DFT results

NF₃ on H-terminated Si(111), all top-layer Si dangling bonds capped by H, coverage 0.87 per nm², intact
functional: rev-vdW-DF2//r²SCAN+rVV10
remark: not checked against measurements; at best metastable, as a reacted form is lower in r2SCAN+rVV10
adsorption energy E_ads (negative = exothermic): -0.12 eV

MeSH adsorbed on hydroxylated monoclinic HfO2(-111), with 2.3 terminal OH and 2.3 bridging OH per nm², coverage 0.76 per nm², intact
functional: ωB97M-V//r²SCAN+rVV10
remark: not checked against measurements
adsorption energy E_ads (negative = exothermic): -1.02 eV

AlMe3 adsorbed on α-cristobalite SiO2(101) with 4.9 OCH3 per nm², coverage 0.61 per nm², intact
functional: HSE06-D3//r²SCAN+rVV10
remark: not checked against measurements; counts from the monomer, though the vapour can be largely dimers; at best metastable, as a reacted form is lower in r2SCAN+rVV10
adsorption energy E_ads (negative = exothermic): -0.99 eV

pyridine adsorbed on hydroxylated α-Al2O3(0001), with 15.3 bridging OH per nm², coverage 0.73 per nm², intact
functional: RPA@PBEsol//r²SCAN+rVV10
remark: not checked against measurements
adsorption energy E_ads (negative = exothermic): -0.41 eV

N2H4 adsorbed on Ru(0001) precovered with 1.3 (EtCp) per nm², 1.59 nm² cell
functional: r²SCAN+rVV10//rev-vdW-DF2
remark: the same calculation in rev-vdW-DF2 missed its lab check on clean surfaces
E_ads (negative if bound): -1.62 eV

AlCl₃/β-Si₃N₄(0001) with 6.0 F nm⁻² and 6.0 NH nm⁻², coverage 0.67 per nm², intact
functional: rev-vdW-DF2//r²SCAN+rVV10
remark: not checked against measurements; counts from the monomer, though the vapour can be largely dimers
adsorption energy E_ads (negative = exothermic): -0.89 eV

HCOOH adsorbed on Mo(110) in the presence of 1.7 preadsorbed ethylbenzene molecules per nm², 1.75 nm² cell, PhEt: ethylbenzene
functional: RPBE//rev-vdW-DF2
remark: the same calculation in rev-vdW-DF2 missed its lab check on clean surfaces; the search may have missed a lower arrangement of the layer
E_ads (negative if bound): -0.43 eV